Calculated properties

formula  system  theory  remark  result
180° ferroelectric domain wall parallel to (010) in the polar orthorhombic (Pca2_1) phase of ZrO<sub>2</sub>  with the tetragonal pattern kept and the polar layers in register  r²SCAN+rVV10  not checked against measurements  calculated band gap (of a single domain, on the supercell's k-mesh) 4.41 eV; calculated band gap (with the walls, on the supercell's k-mesh) 4.38 eV; valence band edge relative to a single domain's 0.06 eV; conduction band edge relative to a single domain's 0.04 eV
monolayer H-MoTe2 on a polar monolayer of CuInP2S6  √3×√3 on 1×1 cells, rotated by 30°, the polar layer strained to fit, the polar layer's dipole away from H-MoTe2, which lies on its side without the Cu  rev-vdW-DF2  not checked against measurements  calculated band gap 0.41 eV